Calculated properties

B3LYP-D4/C-PCM with 12 explicit outer waters predicts that [ZrF(OH)$_{3}$(H$_{2}$O)$_{2}$] dissolved in water (octahedral, singlet) has an av. Zr–F bond distance of 2.027 Å, a mean Zr–O(hydroxo) distance of 2.032 Å, an average zirconium–water bond length of 2.319 Å, a number of H-bonds donated to outer-shell waters of 6 and a total number of HBs accepted from the outer solvating waters of 6.